Calculated properties

We ran r²SCAN on CuMgNi (Imma) and found that its modulus of elasticity in shear is 55 GPa and its modulus of elasticity in tension is 143 GPa.
We ran r²SCAN on Cu₃LuNiSn₄Yb₃ (011) (Pmc2₁) (remark: on the Yb3LuCu2Sn2 side of (011), next to Cu and Lu) and found that its r2SCAN energy of NH₃ fragments coadsorbed on neighboring sites is -1.84 eV.
We ran r²SCAN on Ge₃La₅ (0001) (P6₃/mcm) and found that its specific surface energy is 0.8 J m-2.
We ran r²SCAN+rVV10 on AlCaGeN₃ (Cc) and found that its formation enthalpy is -1.1 eV/atom.
When AlO₆Sm₃ (R3̄) is calculated with G0W0 from r²SCAN (remark: 4f levels left out), the calculated QP gap at the G0W0 level is 6.52 eV.
When MgGa6GeP8 (I-42m) is calculated with r²SCAN, the formation enthalpy is -0.5 eV/atom.
We ran r²SCAN on ordered Zr₀.₈Ti₀.₂C (R3̄m) and found that its net magnetic moment μ is 0.0 μ_B/atom.
When the (130) surface of Ta3NbSi2 (Fmm2) is calculated with r²SCAN, the WF is 4.3 eV.
When GeS₃₀Sc₄Zr₁₁ (C2/m) is calculated with r²SCAN, the area-averaged γ of the equilibrium crystal shape (ECS) is 0.21 J m-2, the largest {hkl} Wulff area fraction is 65 %, the equilibrium morphology flatness is 5.58, the elongation of the Wulff shape is 1.01 and the formation energy ΔEf for a 5 nm crystallite is -1.676 eV/atom.
We ran r²SCAN on B₂IrMn₂ (Cmmm) and found that its bulk modulus K is 230 GPa.
When Al₁₅BCo₁₆ (Cmmm) is calculated with r²SCAN, the maximum on-site magnetic moment is 0.72 Bohr magnetons, the saturation magnetization is 0.00 T and the absolute spin polarisation at the Fermi level is 0.00 %.
When In7As5Te3 (R3m) is calculated with r²SCAN+rVV10, the net magnetic moment μ is 0.0 μ_B/atom.